Calculated properties

With HSE, we obtain for Na substituting for Rb in Rb2HfF6 (space group P-3m1) (1 in 6) a theoretical widest DOS gap near the Fermi level E_F of 9.271 eV and a theoretical electronic gap between occupied and empty levels of 9.271 eV. Calculations on the neutral selenium vacancy (site 2 of 3) in CdZn₅S₃Se₃ (space group Cm) (supercell of 36 atoms) with HSE yield a theoretical widest DOS gap near the Fermi level E_F of 2.392 eV and a theoretical electronic gap between occupied and empty levels of 2.392 eV. With HSE, we obtain for a beryllium-for-copper substitution in stannite Cu₂HgGeS₄ (1 of 8 replaced) a theoretical widest DOS gap near the Fermi level E_F of 1.091 eV. In experiments on undoped Cu2HgGeS4 (high-temperature orthorhombic, Pmn21), the band gap is 1.6 eV. With HSE06+D3(BJ), we obtain for ordered HfS₀.₂Se₁.₈ (space group P1) a theoretical widest DOS gap near the Fermi level E_F of 1.181 eV and a theoretical electronic gap between occupied and empty levels of 1.181 eV. With HSE, we obtain for a tellurium-for-phosphorus substitution in Ga₃N₂P (space group Imm2) (1 of 5 replaced) a theoretical widest DOS gap near the Fermi level E_F of 0.600 eV and a theoretical electronic gap between occupied and empty levels of 0.000 eV. Calculations on a neutral Cu interstitial in In3GaAl2P6 (space group Cm) (36-atom cell) with r2SCAN+D3(BJ)-ATM yield a theoretical widest DOS gap near the Fermi level E_F of 1.267 eV and a theoretical electronic gap between occupied and empty levels of 0.000 eV. With HSE, we obtain for a copper-for-calcium substitution in calcium aluminum oxide (Ca₄Al₆O₁₃) (space group I-43m) (1 of 8 replaced) a theoretical widest DOS gap near the Fermi level E_F of 2.755 eV, a theoretical electronic gap between occupied and empty levels of 1.908 eV, a total spin moment per cell of 1 μB and a highest spin moment of any atom of 0.774 μB. Calculations on rubidium scandium silver fluoride (Rb₂ScAgF₆) (space group I4/mmm) with HSE yield a theoretical widest DOS gap near the Fermi level E_F of 5.159 eV and a theoretical electronic gap between occupied and empty levels of 5.159 eV.